formula; space group; case; functional; remark; result; measured
freestanding ZnO thin film with (10-10) orientation and 6 cation layers derived from the wurtzite structure (P63mc); -; 2×1 cell, with 2 HF taken up on each face per 34 Å² cell; r2SCAN on r2SCAN+rVV10 geometries; not checked against measurements; "γ_surf (mean of both faces, relative to the crystal and free HF at 0 K) -0.3 J/m²; excess energy over bulk wurtzite (space group P63mc) and isolated HF at 0 K -56.9 meV per cation; total-energy change on adsorption per HF added to the pristine slab (negative if stabilizing) -1.513 eV"; -
a free-standing (110) film of 6 cation layers cut from tetragonal (P42/nmc) HfO2; -; indexed on a 3.6 × 3.6 × 5.2 Å cell, with 1 HF taken up on each face per 26 Å² cell; PBEsol on r2SCAN+rVV10 geometries; "not checked against measurements; it may have no barrier to the lower form; only metastable"; "γ_surf (mean of both faces, relative to the crystal and free HF at 0 K) 0.5 J/m²; E_form from bulk monoclinic P21/c and free molecular HF at 0 K 271.0 meV per cation"; -
substrate-free ZrO2 film 16 cation layers thick, cut parallel to the (110) plane of the monoclinic P21/c crystal; -; bare; LDA on r2SCAN+rVV10 geometries; not checked against measurements; "γ_surf (mean of both faces) 1.6 J/m²; energy with respect to the bulk monoclinic (P21/c) phase 235.2 meV per cation; absolute difference in E_vac between the top and bottom surfaces 0.00 eV"; -
a free-standing (100) film of 6 cation layers cut from antipolar orthorhombic (Pbca) Hf0.5Zr0.5O2; -; indexed on a 10.0 × 5.2 × 5.1 Å cell, Hf and Zr in alternate planes, with 1 × (O replaced by 2 F) on each face per 27 Å² cell; HSE06 on r2SCAN+rVV10 geometries; not checked against measurements; "γ_surf (mean of both faces, relative to the crystal and free HF and H2O at 0 K) 0.4 J/m²; E_rel w.r.t. bulk monoclinic P21/c, HF(g) and H2O(g) at 0 K 153.7 meV per cation; polymorph energy of the bulk from which the slab was cut, measured from the monoclinic (P21/c) bulk 55.4 meV per cation; oxygen-to-fluorine substitution energy of the bare film per O replaced by 2 F (reactant HF, byproduct H2O, negative if favorable) -2.461 eV; absolute difference in E_vac between the top and bottom surfaces 0.00 eV; Δ(E_vac − E_VBM) relative to the bare film (bulk VBM, mean of the two faces) 1.27 eV"; -
freestanding (100)-oriented brookite (Pbca) TiO2 film 6 cation layers thick; -; indexed on a 9.2 × 5.4 × 5.1 Å cell, with 1 × (O replaced by NH) on each face per 28 Å² cell; one-shot HSE06 on r2SCAN+rVV10 orbitals and geometries; not checked against measurements; "γ_surf (mean of both faces, relative to the crystal and free NH3 and H2O at 0 K) 1.6 J/m²; ΔE_rxn of the bare slab with NH3, evolving H2O, per O exchanged for NH (negative if exothermic) 1.118 eV"; -
freestanding GaN thin film with (10-10) orientation and 6 cation layers derived from the wurtzite structure (P63mc); -; 2×1 cell, with 2 H2O taken up on each face per 33 Å² cell; r2SCAN+rVV10; this method missed its lab check; "γ_surf (mean of both faces, relative to the crystal and free H2O at 0 K) -0.4 J/m²; total-energy change on adsorption per H2O added to the pristine slab (negative if stabilizing) -2.601 eV"; -
(103) Al3Ta surface; I4/mmm, No. 139; outer planes as cut: Al/Al/Al/Ta at depths of 0.0/0.6/1.1/1.7 Å, axes: 3.8 × 3.8 × 8.6 Å; optB88-vdW//rev-vdW-DF2; not checked against measurements; γ_surf (at mid-range chemical potentials) 1.6 J/m²; -
(010) ZrSi2 surface; Cmcm, No. 63; outer planes as cut: Si/Si/Zr/Si2 at depths of 0.0/1.6/2.3/4.5 Å, axes: 3.7 × 14.8 × 3.7 Å; RPBE//rev-vdW-DF2; not checked against measurements; γ_surf (at mid-range chemical potentials) 1.7 J/m²; -
freestanding Ga2O3 membrane with (001) faces and 5 cation layers, taken from the β polymorph (C2/m); -; indexed on a 12.2 × 3.0 × 5.8 Å cell, bare; r2SCAN+rVV10; not checked against measurements; "γ_surf (mean of both faces) 1.8 J/m²; energy relative to the bulk β (C2/m) phase 418.9 meV per cation; absolute difference in E_vac between the top and bottom surfaces 0.15 eV"; -
cubic AlN (110) slab model (rock salt, Fm-3m, 12 cation layers, no substrate); -; bare; LDA on r2SCAN+rVV10 geometries; not checked against measurements; "γ_surf (mean of both faces) 3.6 J/m²; energy difference ΔE relative to the bulk P63mc wurtzite polymorph 617.1 meV per cation; energy of the crystal that it was cut from relative to the bulk wurtzite (P63mc) phase 188.1 meV per cation; absolute difference in E_vac between the top and bottom surfaces 0.00 eV"; -
(012) Ni2Si surface; Pnma, No. 62; outer planes as cut: Ni/Ni/Ni/Ni at depths of 0.0/0.1/0.5/0.6 Å, axes: 5.0 × 3.7 × 7.0 Å; RPBE//rev-vdW-DF2; not checked against measurements; γ_surf (at mid-range chemical potentials) 2.0 J/m²; -
(100) Al surface; Fm-3m, No. 225; unreconstructed; LDA on rescaled PBEsol geometries; not checked against measurements; γ_surf 1.1 J/m²; Al (Fm-3m): mean surface energy = 1.14 J/m² (in ultra high vacuum or helium)